Simulation summary

According to ωB97M-V//ωB97X-D3(BJ), gaseous MgH(NEt2) (name: (diethylamido)hydridomagnesium) has a N 2p character of the orbital vacated on vertical ionization of 76 %, a H 1s character of the orbital vacated on vertical ionization of 18 % and an rms radius of the hole orbital for vertical ionization of 1.5 Å.
At the ωB97M-V//ωB97X-D3(BJ) level, gaseous BCl2(iPr-amd) (name: dichloro(N,N'-diisopropylacetamidinato)borane) shows a N 2p character of the orbital vacated on vertical ionization of 80 %, a C 2p character of the orbital vacated on vertical ionization of 9 %, a Cl 3p character of the orbital vacated on vertical ionization of 5 % and an rms radius of the hole orbital for vertical ionization of 1.9 Å.
At the ωB97M-V//ωB97X-D3(BJ) level, gaseous BMe2(Me-amd) (name: (N,N'-dimethylacetamidinato)dimethylborane) shows a N 2p character of the orbital vacated on vertical ionization of 84 %, a H 1s character of the orbital vacated on vertical ionization of 11 % and an rms radius of the hole orbital for vertical ionization of 1.8 Å.